First-principles data

Calculations on the recoil ejection of Si from the surface of (101) face of low-cristobalite SiO2 carrying 4.9 F atoms per nm² (32.23 eV Si recoil perpendicular to and away from the surface, site 2.44 Å below the outermost atom, 4 Si–O surface bonds, cell area 1.63 nm², 0 K, one run) with r2SCAN molecular dynamics yield a strongest attractive force pulling the silicon atom back towards the surface of 13.35 eV/Å, a Si height change z − z0 at the peak restoring force of 0.54 Å, an ejection angle from the surface normal as the Si clears the surface of 15 °, a parallel kinetic energy E∥ of Si on clearing the surface of 0.21 eV, a kinetic energy Ek of the slab as the silicon atom comes free of the surface of 4.95 eV and a Δr_max of the slab atoms as the ejected Si comes clear of 1.99 Å.